Q: What does r²SCAN give for ZrSrF6 [Fm-3m] (remark: without LO-TO splitting)?
A: The highest zone-center phonon is 617 cm-1.